Calculated properties

Compound & System & Method & Remark & Result \\
\hline
β-Si3N4(0001) surface with OH and NH densities of 6.0 and 6.0 nm⁻², respectively & (1,3-cyclohexadiene)(p-cymene)ruthenium adsorbed, in-plane cell area 1.50 nm² & transition-state theory on rev-vdW-DF2//r2SCAN+rVV10 & not checked against measurements; the slab has a lower form & Arrhenius activation energy of molecular desorption (250 °C) 0.59 eV; log10 of the rate constant of molecular desorption in s⁻¹ (150 °C) 11.6; log10 of the rate constant of molecular desorption in s⁻¹ (250 °C) 12.9 \\
gaseous OH⁺ & triplet, cation of: hydroxyl radical & ωB97X-D3(BJ) & - & zero-point energy 0.192 eV; harmonic wavenumber 3092 cm-1 \\